Task: estimate the HISS result for a regular Si-Si bond with added H and Cl near the interface of Si4O5N2 on Si(001) (1.0 Å into the Si from interface 1) (remark: one site in one model; the defect moves or rebonds away from this site; not checked against measurements).
Answer: binding energy of H and Cl relative to the free atoms (positive = bound), charge 0 in initial and final configurations 4.74 eV, binding energy (positive if bound) relative to a free H atom and a free Cl atom (Fermi level at the VBM of Si) 4.74 eV, binding energy (positive if bound) relative to a free H atom and a free Cl atom (Fermi level at mid-gap of Si) 4.74 eV and binding energy (positive if bound) relative to a free H atom and a free Cl atom (Fermi level at the CBM of Si) 4.74 eV